Computed values

adsorbate-free (100) surface of Si₀.₅Ge₀.₅ with p(2×2)-ordered tilted dimers, surface Si atom (bonded to 3 Ge, and to C of the adsorbate; 0.4 Å below the adsorbate-free surface's top heavy atom) beside reacted AlEt3 (split into C4H10Al (on Ge) and C2H5 (on Si)), surface concentration Γ = 0.82 nm⁻² / r2SCAN on r2SCAN+rVV10 geometries (remark: one random arrangement of the alloy; other products may be lower) / Bader effective charge of silicon in the ground state 1.02 e / QTAIM charge of Si in the presence of the core hole, including the hole's charge -0.02 e
CH₃-terminated α-cristobalite SiO₂(101) (4.9 Si-CH₃/nm²), surface Si atom (bonded to 3 O, and to O of the adsorbate; 2.3 Å below the adsorbate-free surface's top heavy atom) beside reacted N2O (turned into CH3N2O (with CH3 from the slab, on Si)), surface concentration Γ = 0.61 nm⁻² / r2SCAN on r2SCAN+rVV10 geometries (remark: other products may be lower) / Bader effective charge of silicon in the ground state 3.22 e / QTAIM charge of Si in the presence of the core hole, including the hole's charge 3.48 e
Mo(110), with half a layer of O in threefold hollows (2×1), Si atom (in C6H16NSi; bonded to 2 H and N, and to O of the surface) of reacted SiH3(NiPr2) (split into C6H16NSi (on O) and H (on Mo)), coverage 0.89 per nm² / r2SCAN on r2SCAN+rVV10 geometries (remark: other products may be lower) / Bader effective charge of silicon in the ground state 2.88 e / QTAIM charge of Si in the presence of the core hole, including the hole's charge 2.44 e / adsorbate's uptake of Bader electrons in response to core ionisation (overstates the charge transfer) 0.44
TiN in Fm-3m, Si migration by the vacancy mechanism, on Ti's site, paired with a vacancy of Ti / r2SCAN / QTAIM (Bader) net atomic charge of Si at the saddle point 2.57 e / m_Si at the TS 0.0 Bohr magnetons / relaxation volume at the saddle point 3.1 Å³ / minimum Si-N distance at the transition state 1.76 Å